Calculated properties

Calculations on CsAgMnCl₄ [#11] with HSE06 yield a calculated direct band gap of 4.44 eV.